Task: estimate the r2SCAN+rVV10 result for Zn-doped Cu(111)/bilayer graphene coincidence interface (substituting on the most open Cu site, one solute atom per 0.66 nm², matched at 12:13 surface cells, rotated by 16.1°, graphene strained by -1.5% and -1.5%) (remark: not checked against measurements; an idealized interface, with no sites tried inside the graphene).
Answer: E<sub>seg</sub> vs. substitutional solute in bulk Cu (E<sub>seg</sub> < 0: segregation favored) -0.19 eV

Q: What does transition-state theory on rev-vdW-DF2//r2SCAN+rVV10 give for the reaction O-H* + HfCp2Me2 → O-Hf(C5H5)2Me* + CH4 (HfCp2Me2 = bis(cyclopentadienyl)dimethylhafnium) at a full inhibitor layer of (dimethylamino)trimethylsilane (bound by SiMe3(NMe2) + H* → SiC3H9* + C2H7N; 2.5 per nm²), less one molecule per cell, on amorphous HfO<sub>2</sub> with 6.7 OH/nm² (cell footprint 1.19 nm², gas pressure set to 10 Pa) (remark: not checked against measurements; one patch of a glass that a learned potential made; with estimated vibrations)?
A: The activation energy for reaction out of the adsorbed state from the Arrhenius equation at 250 °C is 1.07 eV, the log10(k/s⁻¹) from the adsorbed state at 250 °C is 0.9, the log10 of the reverse rate constant in s⁻¹ at 250 °C is -5.0 and the log10 of the reactive uptake coefficient at 250 °C is -9.6.

Q: What does DD-RSH-CAM give for In substituting for Si in GeSi<sub>3</sub> (P-4m2, tetragonal) (ordered alloy, Wyckoff position 2g with 2 Si and 2 Ge neighbors at an average distance of 2.38 Å)?
A: The d<sub>min</sub>(In–Si), q = 0 is 2.52 angstrom, the off-center displacement of In (charge state 0) is 0.05 angstrom, the d<sub>min</sub>(In–Si), q = -1 is 2.53 angstrom and the off-center displacement of In (charge state -1) is 0.02 angstrom.

Task: estimate the PBEsol (partly with r2SCAN force constants) + T-matrix and Boltzmann transport result for F substituting for As in cubic AlAs (uncharged, F shifted off its lattice site, akin to an interstitial next to a vacancy, 1E20 defects per cm³) (remark: the same calculation in r2SCAN missed its lab check).
Answer: LTC at 300 K with a 20 nm boundary MFP 5.39 W m-1 K-1, LTC at 300 K with a 100 nm boundary MFP 9.56 W m-1 K-1 and LTC at 300 K with a 1000 nm boundary MFP 15.6 W m-1 K-1

Q: What does r2SCAN on r2SCAN+rVV10 geometries give for a Cl atom (in Cl3Hf; bonded to Hf; Cl-Hf 2.42 Å) of the adsorbed product of the step O-H* + HfCl4 → O-HfCl3* + HCl on amorphous Al<sub>2</sub>O<sub>3</sub> with 7.2 OH groups/nm² (adsorbed at an areal density of 0.90/nm²) (remark: one small patch, and a learned potential made the glass; the surface is metastable, as it has a lower form; the product may have lower forms)?
A: The Cl Bader charge (ground state) is -0.68 e, the final-state partial charge on Cl from Bader analysis, including the charge of the core hole is 0.04 e and the ΔN<sub>Bader</sub> of the adsorbate (core-hole state minus ground state, overestimates charge transfer) is 0.18.

Task: estimate the RPBE//rev-vdW-DF2 result for the reaction CH3N(CH2)CH3* → CH3N(CH2)CH2* + H* on Al/Sc-terminated Al3Sc(111) (remark: not checked against measurements).
Answer: reaction energy for separately adsorbed reactants and products 0.07 eV

Task: estimate the PBEsol result for wurtzite Al<sub>0.67</sub>Sc<sub>0.33</sub>N alloyed with B at 16.7% of the cation sites (cell and ions relaxed to zero stress, single Al<sub>24</sub>Sc<sub>16</sub>B<sub>8</sub>N<sub>48</sub> SQS cell) (remark: the same calculation in r2SCAN+rVV10 missed its lab check).
Answer: piezoelectric coupling coefficient k<sub>t</sub>^2 20.0 %

Q: What does r2SCAN+rVV10//rev-vdW-DF2 give for the reaction of adsorbed H<sub>2</sub>O with adsorbed Cl to form adsorbed HCl and OH on silicon-terminated RhSi(011) (MnP-type structure with b < a < c) (remark: not checked against measurements)?
A: The reaction energy for separately adsorbed reactants and products is 0.51 eV.

Task: estimate the a collision-limit estimate on r2SCAN-D4//PBE0-D3(BJ) result for the gas-phase reaction [Sc(OSiMe3)3]2 → 2 Sc(OSiMe3)3 (remark: not checked against measurements).
Answer: log10(k∞,max/s⁻¹) at 200 °C -7.1, log10(k∞,max/s⁻¹) at 300 °C -1.4 and log10(k∞,max/s⁻¹) at 400 °C 2.6

Q: What does RPBE//r2SCAN+rVV10 give for the reaction C2H2(g) → C2H2* (addition to dangling bonds; one C atom bonds to each site) at two neighbouring atoms of a step's edge (bare C and bare C) on 4H-SiC(0001) with single-bilayer steps and hydrogen passivation everywhere but the reaction site (2.62 nm² slab cell) (remark: not checked against measurements)?
A: The pre-reaction adsorption energy, negative when bound is 0.08 eV and the E<sub>rxn</sub> (product vs. separated reactants) is -3.37 eV.

Q: What does r2SCAN give for an O vacancy paired with the H interstitial in alpha-quartz GeO<sub>2</sub> (P3<sub>1</sub>21, trigonal) (most stable geometry for each charge state) (remark: not checked against measurements)?
A: The minimum eigenvalue of the elastic dipole tensor P(q = -1), electron chemical potential at the VBM (positive for a defect that expands the host) is -7.7 eV, the intermediate principal double-force moment of the defect (elastic dipole, positive = expansive), charge -1, Fermi level at the top of the valence band is -1.2 eV and the P<sub>max</sub>(q = -1, E<sub>F</sub> = E<sub>VBM</sub>), largest eigenvalue of the elastic dipole tensor (positive = expansion) is 0.6 eV.

Q: What does ωB97X-D3(BJ) give for gaseous WCl2Br2 (name: dibromodichlorotungsten)?
A: The net Hirshfeld charge on the W atom is 0.42 e, the Hirshfeld atomic charge of each Cl is -0.12 e, the Hirshfeld atomic charge of each Br is -0.09 e, the Hirshfeld spin population ρ<sub>spin</sub>(W) is 1.49, the Hirshfeld spin population on each Cl atom is 0.12 and the Hirshfeld spin population on each Br atom is 0.13.

Q: What does HSE06 give for a vacancy of Ti in rutile TiO2 (P42/mnm) (charge -3, spin 1/2, about C1 symmetry, nucleus: O with 3 Ti at 1.89 to 2.06 Å, 2.83 Å from the atom with the most spin) (remark: this charge is never the stable one)?
A: The ¹⁷O A-tensor eigenvalue of smallest magnitude is -0.06 MHz, the intermediate-magnitude principal value of the ¹⁷O hyperfine tensor is -0.17 MHz, the oxygen-17 hyperfine interaction tensor eigenvalue farthest from zero is -11.9 MHz and the core correction A<sub>1c</sub> to the ¹⁷O Fermi-contact hyperfine coupling is 3.15 MHz.

Q: What does transition-state theory on optB88-vdW//r2SCAN+rVV10 give for tricarbonyl(1,3-cyclohexadiene)ruthenium adsorbed on a full inhibitor layer of butanethiol (bound by BuSH → C4H9S* + ½ H2; 5.7 per nm²) on Ru(0001) (clean surface) (lateral cell area: 1.57 nm²) (remark: not checked against measurements; with estimated vibrations)?
A: The log10 of the molecular desorption rate constant in s⁻¹ at 150 °C is 12.1.

Q: What does ωB97X-D3(BJ) give for the gas-phase reaction C6H5NH2 + Si(OCH3)(OSiH3)3 → Si(OH)(OSiH3)3 + C6H5NHCH3 (second reactant: a molecular model of a methoxy group; surface modeled: silica)?
A: The ΔS<sub>r</sub>(T = 298 K, P = 1 bar) is 2.2 J/(mol K) and the ΣZPE(products) − ΣZPE(reactants) is -0.8 kJ mol⁻¹.

Task: estimate the binary-encounter-Bethe (BEB) theory on Hartree-Fock orbitals with an ωB97M-V threshold result for gaseous Y(OH)3 (name: trihydroxoyttrium) (remark: not checked against measurements; Hartree-Fock's electronic state may differ from DFT's).
Answer: total ionization cross section at an incident electron energy of 12 eV 0.231 Å², total ionization cross section at an incident electron energy of 15 eV 1.28 Å², total ionization cross section at an incident electron energy of 20 eV 3.23 Å², total ionization cross section at an incident electron energy of 30 eV 6.03 Å², total ionization cross section at an incident electron energy of 50 eV 8.72 Å² and total ionization cross section at an incident electron energy of 70 eV 9.65 Å²

Q: What does r2SCAN+rVV10 with HSE06 band edges give for Ru substituting for Ge in alpha-GeSe (under the most favourable growth conditions for the dopant, Δμ_Ru = -0.87 eV and Δμ_Ge = 0 eV relative to the elemental phases) (remark: not checked against measurements)?
A: The defect formation energy ΔH<sub>D</sub>,q (q = 0, E<sub>F</sub> = E<sub>V</sub>) is 1.88 eV, the defect formation energy ΔH<sub>D</sub>,q (q = -1, E<sub>F</sub> = E<sub>V</sub>) is 2.77 eV, the defect formation energy ΔH<sub>D</sub>,q (q = -2, E<sub>F</sub> = E<sub>V</sub>) is 3.78 eV and the formation energy ΔE<sub>f</sub> with the Fermi level at the center of the bandgap is 1.88 eV.

Task: estimate the HSE06 on r2SCAN geometries result for an O atom (neighbours Zn at 1.82 Å (which has 3 O), Zn at 1.86 Å (4 O), Zn at 1.97 Å (4 O); 3.28 Å from the defect) at an O vacancy (charge 0; the missing O was bonded to 2 Ga and 2 Zn; nearest metals Ga at 1.4 Å, Ga at 1.6 Å, Zn at 2.3 Å, Zn at 2.8 Å and Zn at 2.9 Å) in a-GaZnO (Ga:Zn = 1:1) (remark: such values missed their lab check; a learned potential made the glass; the sign means little, as η is near 1).
Answer: C_Q (e²qQ/h) of ¹⁷O 4.22 MHz and EFG asymmetry parameter η 0.84

Q: What does HSE06 + a hydrogenic model with r2SCAN's band mass give for Ti substituting for Ga in ZnInGaO<sub>4</sub> (R3m, rhombohedral) (remark: less sure for a partly filled d or f shell; the host's gap may be too narrow; this method missed its lab check)?
A: The charge-state transition level (+1/0) referenced to the VBM is 3.01 eV and the charge-state transition level (+1/0) under the CBM is 0.03 eV.

Q: What does r2SCAN ΔSCF on r2SCAN+rVV10 geometries give for a Cl atom (bonded to Zr, and to Ti of the surface; one of 4 alike) of intact adsorbed ZrCl4 on bare TiN(100) (coverage 0.86 per nm²) (remark: its lab check passed, but had no case like this)?
A: The binding energy E<sub>b</sub> of the chlorine 2p3/2 level with respect to the Fermi energy after calibration to one experimental line is 199.47 eV.

Task: estimate the r2SCAN+rVV10 result for the reaction O-H* + In(NMe2)3 → O-In(NMe2)2* + HNMe2 (first ligand exchange) on hydroxylated wurtzite ZnO(0001), with 5.6 bridging OH per nm² (1.08 nm² cell) (remark: the polar slab has an unscreened field).
Answer: zero-point vibrational energy (ZPVE) correction to the barrier height, measured from the adsorbed state -0.10 eV, zero-point correction to E<sub>TS</sub>, with the separated reactants as the zero of energy -0.04 eV, ZPE correction to the adsorption energy of the unreacted adsorbed state 0.06 eV and ZPE contribution to the overall reaction energy, with reactants and products both at infinite separation 0.10 eV

Task: estimate the ωB97M-V/SMD//B3LYP-D4 result for the aqueous reaction HF + Si(SiH3)2(OSiH3)2 → SiF(SiH3)(OSiH3)2 + SiH4 (undissociated molecules at 1 mol/L in pure water, no explicit solvent) (remark: checked against only a few measurements; the continuum hydrates HF too weakly).
Answer: ΔG of reaction (25 °C) -164.1 kJ mol⁻¹ and electronic energy change of the reaction -157.4 kJ mol⁻¹

Task: estimate the r2SCAN+rVV10 result for a shorted capacitor of polar (Pca21) Hf0.5Zr0.5O2 (001) between Ta-ended TaN(111) electrodes (4 cation planes thick, ordered alloy, rock-salt TaN strained to fit the film, abrupt single-domain model, polarization counted from cubic fluorite, planes counted from the interface that the polarization points away from) (remark: not checked against measurements; an electrode reconstructed).
Answer: out-of-plane polar displacement of cations relative to anions in cation layer 2 0.35 angstrom and out-of-plane polar displacement of cations relative to anions in cation layer 3 0.36 angstrom

Task: estimate the HSE06 on r2SCAN geometries result for an In atom (bonded to 5 O at 2.14 to 2.21 Å) in amorphous multicomponent oxide with In, Ga and Zn cations in a mole ratio of 10:1:1 (pristine structure from quench run 4) (remark: such values missed their lab check, which had only other elements; a learned potential made the glass).
Answer: nuclear quadrupole interaction constant C_Q(¹¹⁵In) 191 MHz

Q: What does scalar-relativistic r2SCAN give for an isolated pair of neutral Li atoms (lowest electronic state found)?
A: The HOMO energy at 0.25 Å is -6.87 eV, the HOMO energy at 0.3 Å is -6.22 eV, the HOMO energy at 0.35 Å is -5.78 eV, the HOMO energy at 0.4 Å is -5.47 eV, the HOMO energy at 0.45 Å is -5.24 eV and the HOMO energy at 0.5 Å is -4.10 eV.

Q: What does r2SCAN give for the recoil ejection of SiF from the surface of (100) silicon substrate, originally bare with buckled dimers in a p(2×2) pattern, that has taken up 3.4 × 10¹⁴ HF/cm² (center-of-mass impulse on SiF along the outward normal, with its Si atom 1.51 Å below the highest atom and 3 Si-Si bonds to the substrate, cell area 1.18 nm², T = 0 K) (remark: this method missed its lab check on differences between elements' cohesive energies)?
A: The energy cost of removing a neutral SiF group with both fragment and surface held rigid is 6.39 eV.

Q: What does HSE06 give for P substituting for O in B-Ta<sub>2</sub>O<sub>5</sub> (C2/c, monoclinic) (8f position, 2-fold Ta coordination at mean distance 1.92 Å, μ<sub>i</sub> set to the elemental phases) (remark: not checked against measurements)?
A: The defect formation energy ΔH<sub>D</sub>,q (q = +5, E<sub>F</sub> = E<sub>V</sub>) is -10.64 eV.

Q: What does LDA give for wurtzite AlN alloyed with Lu at 8.33% of the cation sites ((0001)-oriented film at +1% biaxial strain, single Al<sub>44</sub>Lu<sub>4</sub>N<sub>48</sub> special quasirandom structure) (remark: the same calculation in r2SCAN+rVV10 missed its lab check)?
A: The ε∞ (E ⊥ c) is 4.73 and the electronic dielectric constant along [0001] is 4.94.

Task: estimate the ωB97X-D3(BJ) result for gaseous V(OH)2Cl3.
Answer: electric dipole moment 0.85 D

Q: What does transition-state theory on r2SCAN+rVV10 give for the reaction O-H* + HfCl4 → O-HfCl3* + HCl at a full inhibitor layer of 1,2,4-triazole (bound by triazole + OH* → C2H2N3* + H2O; 3.4 per nm²), less one molecule per cell, on amorphous SiO2 with 4.1 OH per nm² (1.45 nm² cell, gas at 10 Pa) (remark: not checked against measurements; one patch of a glass that a learned potential made; the slab has a lower form; with estimated vibrations)?
A: The activation energy for reaction out of the adsorbed state from the Arrhenius equation at 250 °C is 0.77 eV, the log10 of the frequency factor for reaction of the adsorbed molecule in s⁻¹ at 250 °C is 13.1, the log10(k/s⁻¹) from the adsorbed state at 250 °C is 5.7, the log10 of the reverse rate constant in s⁻¹ at 250 °C is 6.3, the Arrhenius activation energy for desorption of the gaseous product at 250 °C is 0.37 eV and the lg(A/s⁻¹), desorption of the gaseous product, T = 250 °C is 15.6.

Q: What does spin-polarized r2SCAN+rVV10 on geometries relaxed without spin give for a shorted MIM capacitor with a wurtzite Al<sub>0.75</sub>Sc<sub>0.25</sub>N(0001) dielectric and Cr(111) electrodes (8 cation layers thick, ordered alloy with zigzag minority-cation chains, bcc Cr strained to match the film, abrupt interfaces, single domain) (remark: the same calculation in r2SCAN+rVV10 missed its lab check; the electrode is strained by up to 7.1%; an electrode reconstructed; sensitive to spin; includes any change in the interface's bonding)?
A: The ΔΦ<sub>B</sub> for electrons (P away from electrode − P toward electrode) is 0.02 eV.

Q: What does HISS give for N_O in amorphous In-Ga oxide (In:Ga = 1:2) (at an O site with original bond lengths of 1.90, 1.90 and 1.97 Å (Ga–O) and 2.54 Å (In–O)) (remark: a learned potential made the glass; not checked against measurements, and a related check on crystals missed; a single hole may be bound too weakly; one site in one model)?
A: The charge-state transition level (+1/0) under the CBM is 1.53 eV, the charge-state transition level (0/-1) under the CBM is 2.30 eV, the charge-state transition level (+1/0) referenced to the VBM is 2.48 eV and the charge-state transition level (0/-1) referenced to the VBM is 1.71 eV.